Computed values

Formula	Space group	Theory	Result	observed
Li4O(OH)2	C2/m	DFT-r2SCAN	density 1.78 g cm⁻³; E_hull (compound itself excluded from the hull) 39 meV atom⁻¹; E_coh per atom 3.88 eV/atom	-
LaNi2Cu3	P6/mmm	DFT-r2SCAN	density 8.42 g cm⁻³; E_hull (compound itself excluded from the hull) -4 meV atom⁻¹; E_coh per atom 4.36 eV/atom; DOS at the Fermi level 0.33 per eV per atom	-
CaYSi2	Pmn2_1	DFT-r2SCAN	density 3.41 g cm⁻³; E_hull (compound itself excluded from the hull) 31 meV atom⁻¹; E_coh per atom 4.61 eV/atom; DOS at the Fermi level 0.44 per eV per atom	-
PrRu3B2	P6/mmm	DFT-r2SCAN	density 9.55 g cm⁻³; E_hull (compound itself excluded from the hull) 49 meV atom⁻¹; DOS at the Fermi level 0.63 per eV per atom	-
Pb2CdF6	P21/c	DFT-r2SCAN	density 7.25 g cm⁻³; E_hull (compound itself excluded from the hull) 25 meV atom⁻¹; E_coh per atom 3.84 eV/atom	-
B2 MgTl	Pm-3m	DFT-PBEsol	density 8.01 g cm⁻³; DOS at the Fermi level 0.38 per eV per atom	-
Na3Cu3Se2S	Cmcm	r2SCAN+rVV10	density 4.42 g cm⁻³; E_hull (compound itself excluded from the hull) 30 meV atom⁻¹; E_coh per atom 3.44 eV/atom	-
trimagnesium diarsenide	P-4m2	DFT-r2SCAN	density 3.10 g cm⁻³	Mg3As2 (cubic, Ia-3): density = 3.148 g/cm³ (298 K)
La2ThTe3	I4/mmm	r2SCAN+rVV10	density 7.54 g cm⁻³; E_hull (compound itself excluded from the hull) 36 meV atom⁻¹; E_coh per atom 5.34 eV/atom; DOS at the Fermi level 0.73 per eV per atom	-
Li2SnPoO6	Pnn2	DFT-r2SCAN	density 6.25 g cm⁻³; E_hull (compound itself excluded from the hull) 39 meV atom⁻¹; E_coh per atom 4.09 eV/atom	-
AlSi34BC34N2	P3m1	DFT-r2SCAN	density 3.22 g cm⁻³; E_hull (compound itself excluded from the hull) 44 meV atom⁻¹; E_coh per atom 6.39 eV/atom	-
Co2MnGe	Fm-3m	DFT-r2SCAN	density 8.87 g cm⁻³; E_hull (compound itself excluded from the hull) -44 meV atom⁻¹; E_coh per atom 4.41 eV/atom; DOS at the Fermi level 0.31 per eV per atom	-
ThCuZnGe2	I-4m2	DFT-r2SCAN	density 9.13 g cm⁻³; E_hull (compound itself excluded from the hull) 58 meV atom⁻¹; E_coh per atom 4.24 eV/atom; DOS at the Fermi level 0.46 per eV per atom	-
Zr2Pd2P3	R-3m	DFT-r2SCAN	density 6.71 g cm⁻³; E_hull (compound itself excluded from the hull) 27 meV atom⁻¹; E_coh per atom 5.33 eV/atom; DOS at the Fermi level 0.75 per eV per atom	-
trisodium orthovanadate	Pnma	DFT-r2SCAN	density 2.58 g cm⁻³; E_hull (compound itself excluded from the hull) -79 meV atom⁻¹; E_coh per atom 4.75 eV/atom	Na3VO4 (cubic): density = 2.722 g/cm³
NaScPd2	Fm-3m	DFT-PBE	density 6.50 g cm⁻³; E_hull (compound itself excluded from the hull) 184 meV atom⁻¹; E_coh per atom 3.63 eV/atom; DOS at the Fermi level 0.49 per eV per atom	-
HfCd2B	P-3m1	DFT-r2SCAN	density 10.08 g cm⁻³; E_hull (compound itself excluded from the hull) 4 meV atom⁻¹; E_coh per atom 4.09 eV/atom; DOS at the Fermi level 0.28 per eV per atom	-
ZrAsP	P4/nmm	DFT (LDA)	density 6.43 g cm⁻³; DOS at the Fermi level 0.40 per eV per atom	-
HoBiO3	R3c	DFT-r2SCAN	density 8.96 g cm⁻³; E_hull (compound itself excluded from the hull) 56 meV atom⁻¹	-
KNb2Se4	P-3m1	DFT-r2SCAN	density 5.55 g cm⁻³; E_coh per atom 4.50 eV/atom; DOS at the Fermi level 0.44 per eV per atom	-
Li2ZnSnO4	I-4	r2SCAN+rVV10	density 4.67 g cm⁻³; E_hull (compound itself excluded from the hull) 99 meV atom⁻¹; E_coh per atom 4.38 eV/atom	-
Pt2In2Pb	P6_3/mmc	DFT-r2SCAN	density 12.40 g cm⁻³; E_hull (compound itself excluded from the hull) 33 meV atom⁻¹; E_coh per atom 4.27 eV/atom; DOS at the Fermi level 0.35 per eV per atom	-
HgSb2S4	C2/m	r2SCAN+rVV10	density 5.05 g cm⁻³; E_hull (compound itself excluded from the hull) 26 meV atom⁻¹; E_coh per atom 2.91 eV/atom	-
LiB	P63/mmc	DFT-PBE	density 1.36 g cm⁻³; E_hull (compound itself excluded from the hull) -11 meV atom⁻¹; E_coh per atom 4.10 eV/atom; DOS at the Fermi level 0.18 per eV per atom	-
LiTiTe2	P-3m1	r2SCAN+rVV10	density 5.49 g cm⁻³; E_hull (compound itself excluded from the hull) 0 meV atom⁻¹; E_coh per atom 3.87 eV/atom; DOS at the Fermi level 0.28 per eV per atom	-
KRhAsF	P4/mmm	DFT-r2SCAN	density 4.41 g cm⁻³; E_hull (compound itself excluded from the hull) 649 meV atom⁻¹; E_coh per atom 3.60 eV/atom; DOS at the Fermi level 0.45 per eV per atom	-
Be3ZnPo2Te2	Pm	r2SCAN+rVV10	density 6.34 g cm⁻³; E_hull (compound itself excluded from the hull) 32 meV atom⁻¹; E_coh per atom 3.20 eV/atom	-
Ba3Al2Si2	Immm	DFT-r2SCAN	density 3.91 g cm⁻³; E_hull (compound itself excluded from the hull) -21 meV atom⁻¹; E_coh per atom 3.69 eV/atom; DOS at the Fermi level 0.39 per eV per atom	-
ordered AgI0.5Br0.5	R-3m	r2SCAN+rVV10	density 6.81 g cm⁻³; E_hull (compound itself excluded from the hull) 13 meV atom⁻¹; E_coh per atom 2.66 eV/atom	-
KTiO2	R-3m	DFT-PBE	density 3.85 g cm⁻³; E_hull (compound itself excluded from the hull) 144 meV atom⁻¹; E_coh per atom 5.41 eV/atom; DOS at the Fermi level 0.32 per eV per atom	-
Ba2Sc2O5	Ima2	DFT-r2SCAN	density 5.03 g cm⁻³; E_hull (compound itself excluded from the hull) 33 meV atom⁻¹; E_coh per atom 6.33 eV/atom	-
Ti6Sn2C5	R-3m	DFT-r2SCAN	density 5.84 g cm⁻³; E_coh per atom 6.39 eV/atom; DOS at the Fermi level 0.215 per eV per atom	-